Simulation summary

## Hf2WIrO8 (hafnium tungsten iridium oxide) (space group Cmmm), neutral V_O (next to 2 Hf and 1 Ir), 24-atom cell
AM05 results
net spin moment of the cell: 0.003 μB
largest spin moment on one atom: 0.002 μB